* low-cristobalite SiO2(101) (single-silanol coverage: 4.9 nm⁻²), band of the symmetric C-H stretch of CH3 bonded to C (3 modes per cell) at the reacting site after the step O-HfCl3* + tBuOH → O-HfCl2(OtBu)* + HCl (earlier: HfCl4 binds at O-H and loses Cl as HCl), cell area 1.6 nm²: rev-vdW-DF2 (remark: such values missed their lab check in r2SCAN+rVV10; the product may have lower forms) intensity-weighted band center in the harmonic approximation 2936 1/cm